Simulation summary

Q: What does r2SCAN+rVV10 give for Bi₂Ca₂Se₅ (#164)?
A: The bulk modulus B0 is 38 GPa.

Task: estimate the r²SCAN result for Ga₉La₃Zn₂ (#71).
Answer: shear modulus 45.3 GPa, Young's modulus (Y) 112 GPa, lateral contraction ratio ν 0.24, mass per unit volume 6.90 g/cc, K 72.5 GPa and universal anisotropy index A^U 0.30

Q: What does r2SCAN+rVV10 give for GeSe₄Tl₄ (#15)?
A: The 6s orbital population per Tl atom (occupied states) is 1.8, the barycentre of the filled part of the Tl 6s band referenced to the valence band edge Ev is -4.61 eV, the 6p orbital population per Tl atom (occupied states) is 1.1, the 4s orbital population per Ge atom (occupied states) is 1.3, the barycentre of the filled part of the Ge 4s band referenced to the valence band edge Ev is -9.54 eV and the 4p orbital population per Ge atom (occupied states) is 2.3.

Q: What does HSE06 give for BaRb₂Te₄U (#10)?
A: The calculated energy gap is 1.61 eV.

Q: What does r2SCAN+rVV10 give for Cl₆In₂SnZn (#1)?
A: The principal EFG component Vzz at the Zn site is 2.75 ×10²¹ V/m², the EFG asymmetry (Zn) is 0.55, the abs(CQ) for Zn is 8.12 MHz, the highest Zn NQR frequency is 2.32 MHz, the principal EFG component Vzz at the Sn site is -18.2 ×10²¹ V/m² and the EFG asymmetry (Sn) is 0.32.

Q: What does r²SCAN give for Ga₃La₃RhSn₂ (#189)?
A: The DOS(EF) is 0.42 per eV per atom.

Q: What does r²SCAN give for AgNiSe₂ (#166)?
A: The unscreened intraband plasma energy is 4.37 eV, the lowest bare plasma energy over all polarisations is 3.97 eV, the lowest volume plasmon energy Ep is 17.72 eV, the plasmonic quality factor −ε1/ε2 at 633 nm is 0.26, the absorptance averaged over the solar spectrum in the opaque limit is 45 % and the T_lum (film thickness 10 nm) is 36 %.

Task: estimate the r²SCAN result for Zr2NbGe2 (P4/mbm).
Answer: bulk modulus B0 150 GPa